{"formula": "GaAs", "sg": "F-43m", "case": "interstitial Zn at the Ga core of the Lomer edge dislocation, Burgers vector 1/2⟨110⟩, line along ⟨110⟩, glide plane (001), core structure: 5/7 ring, one defect per 16.0 Å of line", "xc": "r2SCAN meta-GGA", "remark": "this method missed its lab check in Si; may be much too strong, as the cell's other dislocations add to the shear; the crystal between the cell's cores is strongly sheared", "binding energy to the dislocation (positive if they attract, charge 0) [eV]": 1.66}
{"formula": "ZnInGaO4", "sg": "R3m, #160", "case": "Pt_Ga, ordered model, neutral, 1 unpaired electron", "xc": "HSE06 hybrid DFT", "remark": "its small supercell probably lowers the symmetry", "on-site force constant of Pt (softest direction) [eV/Å²]": 14.4, "on-site force constant of Pt (intermediate direction) [eV/Å²]": 26.7, "on-site force constant of Pt (stiffest direction) [eV/Å²]": 36.1}
{"formula": "hydroxyl-covered (0001) face of alpha-Al2O3 with 15.3 bridged OH groups/nm²", "case": "band of the skeletal bend at C bonded to three C and Ru (the lower in wavenumber of 2 such; one mode per cell) at the reacting site after the step Ru(dmbd)(CO)3 → Ru(dmbd)(CO)2* + CO (dmbd = 2,3-dimethylbutadiene), 1.4 nm² cell", "xc": "rev-vdW-DF2", "remark": "such values missed their lab check in r2SCAN+rVV10; the product may have lower forms", "harmonic wavenumber [cm-1]": 439}
{"formula": "wurtzite AlN", "sg": "P63mc, #186", "case": "(S_N–O_N) defect complex, in its lowest form at each charge", "xc": "HSE06 hybrid DFT", "remark": "not checked against measurements", "lowest principal value of the elastic dipole (positive if it expands the crystal) (charge 0) [eV]": 16.9, "middle principal value of the elastic dipole (positive if it expands the crystal) (charge 0) [eV]": 19.4, "highest principal value of the elastic dipole (positive if it expands the crystal) (charge 0) [eV]": 30.4}
{"formula": "SrTiO3–SrHfO3 perovskite superlattice with (110) orientation", "case": "3 and 1 cation planes in turn, stress-free, space group P21, pseudocubic axes a ≤ b, single domain at 0 K and fixed strain", "xc": "DFT-LDA", "remark": "the same calculation in r2SCAN+rVV10 missed its lab check; the cell is polar, so this may be a frozen ferroelectric's response; omits the quantum motion that keeps real SrTiO3 non-polar", "permittivity between fields of ±1 MV/cm (normal to the layers)": 75.3, "polarization induced by 1 MV/cm (normal to the layers) [μC/cm²]": 6.58, "energy density stored at 1 MV/cm (normal to the layers) [J/cm³]": 3.27}
{"formula": "hydroxylated α-cristobalite SiO2(101) (single silanols, 4.9 OH/nm²)", "case": "reaction O-Ta(NMe2)4* + H2O2 → O-Ta(NMe2)3(OOH)* + HNMe2 (co-reactant's ligand exchange; following O-H* + Ta(NMe2)5 → O-Ta(NMe2)4* + HNMe2; the grafted Ta is bonded to one O of the surface), 1.63 nm² cell", "xc": "r2SCAN+rVV10", "calculated gap of the thin slab with its surface states (before the step) [eV]": 3.81, "calculated gap of the thin slab with its surface states (at the transition state) [eV]": 3.15, "calculated gap of the thin slab with its surface states (after the step, with any gaseous product gone) [eV]": 3.44}
{"formula": "clean Cu2O(111) surface", "case": "C atom (bonded to 3 H and C; one of 2 alike) of intact adsorbed iPrOH, coverage 0.81 per nm²", "xc": "r2SCAN ΔSCF on r2SCAN+rVV10 geometries", "remark": "its lab check passed, but had no case like this; another termination may be more stable; the surface is metastable, as it has a lower form; includes a rearrangement of the slab", "core-level C 1s binding energy (from the vacuum level of the adsorbate-free surface, calibrated to one measured line) [eV]": 290.29}
{"formula": "(-111) facet of monoclinic ZrO2, bare before replacement of O by 2 F at 3.0 nm⁻²", "case": "recoil ejection of Zr from the surface, kick along the outward normal to the Zr atom, which has 4 Zr-O and 3 Zr-F bonds to the surface and lies 1.76 Å below the highest atom, 1.33 nm² cell at 0 K", "xc": "r2SCAN+rVV10 on r2SCAN geometries", "remark": "not checked against measurements; the free atom's calculated spin isn't the real one's", "frozen-atom removal energy (to take neutral Zr far away with every atom frozen) [eV]": 25.35}
{"formula": "BN", "sg": "F-43m", "case": "Zr migration by the vacancy mechanism, path: the lowest for long-range travel, on B's site, paired with a vacancy of B, charge -2", "xc": "r2SCAN meta-GGA", "remark": "not checked against measurements", "migration barrier at a hydrostatic volume change of -1.5% [eV]": 5.199, "migration barrier at a hydrostatic volume change of +1.5% [eV]": 5.099, "migration barrier at -2% biaxial strain in the (001) plane in the most favourable orientation [eV]": 5.356, "migration barrier at +2% biaxial strain in the (001) plane in the most favourable orientation [eV]": 5.025, "migration barrier at -1% strain under uniaxial stress along [110] in the most favourable orientation [eV]": 5.216, "migration barrier at +1% strain under uniaxial stress along [110] in the most favourable orientation [eV]": 5.046}
{"formula": "hexagonal 4H-SiC(11-20), initially bare, with O adsorbed at 14.9 per nm²", "case": "removal of one surface atom as CO2(g), 1.07 nm² cell", "xc": "HSE06//r2SCAN+rVV10", "remark": "not checked against measurements; a lower structure may exist; a rebuilt layer, which a real surface needn't reach; an upper bound", "removal energy (at the easiest site found, with any ligands taken from the surface) [eV]": 3.75}
{"formula": "zinc-blende InP", "case": "Ni_In, in its lowest form at each charge", "xc": "DD-r2SCAN", "lowest principal value of the elastic dipole (positive if it expands the crystal) (charge -1, Fermi level at the valence band top) [eV]": -8.6, "middle principal value of the elastic dipole (positive if it expands the crystal) (charge -1, Fermi level at the valence band top) [eV]": -8.6, "highest principal value of the elastic dipole (positive if it expands the crystal) (charge -1, Fermi level at the valence band top) [eV]": -5.0}
{"formula": "amorphous In-Zn oxide (In:Zn = 1:3)", "case": "O atom (bonded to 2 In and 2 Zn; 3.50 Å from the defect) at an O vacancy holding two H (charge 0; as two H on metals; the missing O was bonded to 4 Zn; nearest metals Zn at 1.7 Å, Zn at 2.0 Å, Zn at 2.5 Å, Zn at 3.1 Å and Zn at 3.4 Å)", "xc": "LAK on r2SCAN geometries", "remark": "such values missed their lab check; a learned potential made the glass; includes a lasting rearrangement of the glass; the sign means little, as η is near 1", "quadrupole coupling C_Q of ¹⁷O [MHz]": 0.99}
{"formula": "gaseous S(NMe2)2", "case": "name: bis(dimethylamido)sulfur", "xc": "binary-encounter-Bethe (BEB) theory on G0W0 levels//ωB97X-D3(BJ)", "remark": "not checked against measurements", "total electron-impact ionization cross section at 10 eV [Å²]": 0.575, "total electron-impact ionization cross section at 12 eV [Å²]": 1.56, "total electron-impact ionization cross section at 15 eV [Å²]": 3.50, "total electron-impact ionization cross section at 20 eV [Å²]": 8.06, "total electron-impact ionization cross section at 30 eV [Å²]": 14.7, "total electron-impact ionization cross section at 50 eV [Å²]": 20.0}
{"formula": "bare m-HfO2(001) surface", "case": "C atom (bonded to 3 H and Si; one of 3 alike) of intact adsorbed SiMe3Cl, coverage 0.95 per nm²", "xc": "HSE06 ΔSCF on r2SCAN+rVV10 geometries", "remark": "not checked against measurements; the surface is metastable, as it has a lower form; at best metastable, as a reacted form is lower; a bond of the surface opens", "core-level C 1s binding-energy shift (relative to C bonded to 3 H and Si in gaseous SiMe3Cl) [eV]": 0.25}
{"formula": "Ta", "sg": "Im-3m", "case": "dissolved Hf", "xc": "optB86b-vdW on r2SCAN geometries", "remark": "the same calculation in r2SCAN missed its lab check on differences between solutes", "equilibrium activation energy of diffusion by vacancies, from its most stable site [eV]": 3.60}
{"formula": "a-Al2O3 on a-InGaZn4O7", "case": "O atom (bonded to 3 Zn at 1.97 to 2.10 Å and 1 In at 2.10 Å; 2.9 Å from the defect's centre; 2.9 Å into the amorphous InGaZn4O7 from the interface) at an O vacancy with added N (charge -1; 2.1 Å into the amorphous InGaZn4O7 from the interface) in a stack", "xc": "r2SCAN ΔSCF on HSE06 geometries", "remark": "atoms' shifts narrowly missed their lab check; one small model of the interface", "core-level O 1s binding-energy shift (relative to the same atom without the defect) [eV]": -0.64}